DFT results

crystal  symmetry  system  method  specific surface energy [J/m²]
TiZn  P4/mmm  (101) surface, 18.0 Å film  r2SCAN+rVV10  2.19